Simulation summary

* monoclinic hafnium dioxide, interstitial gold atom (Au_i), charge 0, spin 1/2, about C1 symmetry, nucleus: Hf with 7 O at 2.03 to 2.29 Å, 4.39 Å from the atom with the most spin: r2SCAN on HSE06 geometries (remark: hardly checked against measurements for such a metal; this charge is never the stable one; the isotropic part lacks core polarization) isotropic ¹⁷⁷Hf hyperfine coupling a 26.7 MHz, axial ¹⁷⁷Hf hyperfine coupling b (A∥ = a + 2b) 1.39 MHz